{"compound": "Mg₃WN₃", "space_group": "Cmcm", "method": "HSE12s", "theoretical band-gap energy [eV]": 0.00}